Simulation summary

| crystal | space group | functional | result |
|---|---|---|---|
| Re$_{2}$BC | P-6m2 | r²SCAN | shear elastic modulus 287 GPa; Young's modulus E 696 GPa |
| molybdenum trioxide | C2 | r²SCAN | decomposition energy ΔE$_{d}$ (compound minus competing phases) 64 meV/atom |
| Yb$_{2}$TaN$_{3}$ | C2/c | r²SCAN | E$_{form}$ -1.47 eV atom⁻¹ |
| Ba$_{4}$SrH$_{4}$(CN$_{2}$)$_{3}$ | R-3m | HSEsol | average volume per atom 19.2 Å³ per atom |